Computed values

We ran WC on MnNbZn$_6$ [P4/mmm, #123] and found that its net moment is 0.3 μB/atom.
When Sr2AuIn [Amm2] is calculated with HSE06 hybrid DFT, the density of states within about 0.2 eV of the Fermi level is 0.682 states/eV per atom, the mean Fermi velocity is 4.561 10⁵ m/s, the shear modulus (Hill average) is 12.69 GPa, the Young's modulus (Hill average) is 33.30 GPa, the Poisson's ratio (Hill average) is 0.312 and the longitudinal speed of sound in a polycrystal is 2.768 km/s.
When LaPb2TaO6 [I4/m] (at 6 GPa) is calculated with HSE06 hybrid DFT, the calculated smallest direct gap is 2.936 eV.
We ran DFT (PBEsol) on NiZn$_2$O$_4$ [Imma, #74] (-0.75% biaxial strain parallel to (010)) (remark: doubtful: the average over energy may be far from the value at the Fermi level itself, and can even change the other way) and found that its density of states within about 0.4 eV of the Fermi level is 0.378 states/eV per atom.
We ran HSE06 hybrid DFT on BaSr$_2$Co$_3$O$_6$ [C2, #5] and found that its volume is 16 Å³/atom.
When HfOS [P2$_1$3, #198] (-3% uniaxial deformation along [001]) is calculated with r2SCAN meta-GGA (remark: without LO-TO splitting), the top optical phonon is 615 cm-1.
When LiNaBi2Se4 [P2/m] is calculated with DFT (PBEsol), the lattice constant a is 7.157 Å, the lattice constant b is 4.133 Å, the lattice constant c is 7.164 Å, the density is 6.344 g/cm³, the mean distance to the nearest neighbour is 2.905 Å and the β of the conventional cell is 109.4 °.
When CrTi$_2$MoN$_4$ [R3m, #160] (at the lattice parameters of CrTi$_2$ZrN$_4$) is calculated with OFR2, the calculated band gap is 0.0 eV.
We ran r2SCAN+SOC on RaMgSbH [P3m1, #156] and found that its hole mass (harmonic mean over directions) is 0.454 m_e.
We ran optB88-vdW+SOC on LiFeI4 [P2/m] (spins ferromagnetic) and found that its density of states within about 0.4 eV of the Fermi level is 0.897 states/eV per atom, its largest spin moment on one atom is 3.371 μB and its largest orbital moment on one atom, in size is 0.198 μB.
When ZrNiZnSi2 [I-4m2] is calculated with DFT (PBEsol), the bulk modulus is 158 GPa.
When Cd$_5$OTe$_4$ [I$\bar{4}$m2, #119] (under 2 GPa) is calculated with r2SCAN meta-GGA, the volume is 29 Å³/atom.
When MgCd3Zr4Bi4 [Amm2] is calculated with PET-OMat-S (machine-learned potential), the shear modulus (Hill average) is 18.65 GPa, the Young's modulus (Hill average) is 50.23 GPa, the Poisson's ratio (Hill average) is 0.346, the longitudinal speed of sound in a polycrystal is 3.071 km/s, the transverse speed of sound in a polycrystal is 1.488 km/s and the elastic Debye temperature is 168.8 K.
We ran WC on NaSrHfNbO6 [F-43m] (+3% biaxial strain in the (001) plane) and found that its calculated smallest direct gap is 2.310 eV.
When IrNi$_5$ [P$\bar{6}$2m, #189] (-0.75% biaxial strain parallel to (0001)) is calculated with r2SCAN meta-GGA, the net moment is 0.8 μB/atom.
We ran HSE06 hybrid DFT on In$_2$SnSTe$_2$ [P3m1, #156] (at the lattice parameters of In$_2$GeSTe$_2$) and found that its calculated band gap is 0.0 eV.
We ran r2SCAN meta-GGA on ordered Rb$_{0.25}$K$_{0.75}$I [Cmmm, #65] and found that its transverse speed of sound in a polycrystal is 1.406 km/s and its elastic Debye temperature is 130.0 K.
We ran DFT (PBEsol) on Ba$_3$ZnSe$_4$ [R$\bar{3}$c, #167] (remark: without LO-TO splitting) and found that its top optical phonon is 254 cm-1.
When Hg$_2$CdO$_3$ [Cmc2$_1$, #36] is calculated with DFT (PBEsol) (remark: without LO-TO splitting), the top optical phonon is 443 cm-1.
When Ag$_2$CuSn [P4/mmm, #123] is calculated with OFR2, the density of states within about 0.2 eV of the Fermi level is 0.295 states/eV per atom and the mean Fermi velocity is 11.14 10⁵ m/s.
We ran PET-MAD-S 1.6+D3(BJ) (machine-learned potential) on CsNa$_2$VSe$_4$ [I$\bar{4}$2m, #121] and found that its bulk modulus is 22 GPa.
When CeCoSi [P4/nmm, #129] is calculated with r2SCAN meta-GGA, the net moment is 0.4 μB/atom.
We ran sX-LDA on Cu$_2$B$_2$S$_3$Se [Pc, #7] (+3% uniaxial deformation along [100]) and found that its calculated smallest direct gap is 2.602 eV and its median energy of the optical transitions is 6.508 eV.
When ordered Hf$_{0.5}$Ti$_{0.5}$Ag$_5$ [I4/mmm, #139] (-0.5% uniaxial deformation along [001]) is calculated with r2SCAN meta-GGA, the density of states within about 0.4 eV of the Fermi level is 0.550 states/eV per atom, the energy relative to the unstrained cell is 0.031 meV/atom and the uniaxial stress, positive in tension is -0.274 GPa.
When WMo$_2$Se$_6$ [P$\bar{6}$m2, #187] (+3% biaxial strain parallel to (0001)) is calculated with r2SCAN+D3(BJ), the hole mass (harmonic mean over directions) is 0.838 m_e, the energy relative to the unstrained cell is 24.72 meV/atom and the mean in-plane stress, positive in tension is 6.085 GPa.
We ran HSE06 hybrid DFT on Cu$_2$ScInO$_4$ [R$\bar{3}$m, #166] and found that its density is 5.499 g/cm³, its mean distance to the nearest neighbour is 1.913 Å, its lattice constant a is 3.265 Å, its lattice constant c is 68.85 Å and its mean distance from the Sc site to its 6 nearest neighbours is 2.131 Å.
When Ba$_7$ScBi$_2$O$_2$ [I4/mmm, #139] is calculated with MACE-MPA-0 (machine-learned potential) (remark: without LO-TO splitting), the top optical phonon is 186 cm-1.
We ran DFT-LDA on FeCo$_2$PtN [P4/mmm, #123] (under 3 GPa) and found that its net moment is 1.1 μB/atom.
When AuIF$_6$ [Fm$\bar{3}$m, #225] is calculated with optB88-vdW, the lowest optical phonon at the zone centre (negative if imaginary) is -39.70 cm⁻¹.
We ran SevenNet-0 (machine-learned potential) on TaMo$_7$ [P4/mmm, #123] (-2.4% uniaxial deformation along [110]) and found that its energy relative to the unstrained cell is 3.680 meV/atom and its uniaxial stress, positive in tension is -3.024 GPa.
When InGaZnO$_4$ [R3m, #160] is calculated with r2SCAN+D3(BJ), the calculated band gap is 1.8 eV. In experiments on InGaZnO4 (R-3m), the band gap is 3.5 eV (single crystal).
We ran MVS on ordered V$_3$Ge$_{0.5}$Si$_{0.5}$ [Pm$\bar{3}$, #200] (under 6 GPa) and found that its calculated band gap is 0.0 eV.